## interstitial O at a Σ17 61.9° (1 -5 5)/(-7 -1 1) asymmetric GB in bcc Mo, MLIP stability rank 26/60 (rank 1 most stable), solute coverage 0.71 atoms/nm²
PBEsol + Landauer transport results
remark: the same calculation in r2SCAN missed its lab check on pure metals' clean boundaries
excess specific resistance relative to the clean boundary: 0.071 fΩ m²
resistance-area product: 0.970 fΩ m²
1 − T̄ for electrons incident from the (1 -5 5) grain (T̄ = mean transmission probability): 53.5 %
1 − T̄ for electrons incident from the (-7 -1 1) grain (T̄ = mean transmission probability): 55.8 %
Landauer–Büttiker conductance per unit area: 0.5636 ×10¹⁵ S/m²

## Ta segregated at the fcc Cu Σ5 (310)[001] symmetric tilt GB, substitutional solute on the Cu site, 1.24 atoms nm⁻²
PBEsol + Landauer transport results
remark: the same calculation in r2SCAN missed its lab check on pure metals' clean boundaries; may not be converged
excess specific resistance relative to the clean boundary: 0.206 fΩ m²
resistance-area product: 0.357 fΩ m²
average reflection probability R: 29.1 %
Landauer–Büttiker conductance per unit area: 0.8137 ×10¹⁵ S/m²

## B at the (10-11)[1-210] symmetric tilt grain boundary in hcp Ru, interstitial, 1.52 solute atoms per nm²
r²SCAN + Landauer transport results
remark: this method missed its lab check on pure metals' clean boundaries; may not be converged
excess specific resistance relative to the clean boundary: 0.103 fΩ m²
resistance-area product: 0.387 fΩ m²
average reflection probability R: 38.6 %
Landauer–Büttiker conductance per unit area: 0.9969 ×10¹⁵ S/m²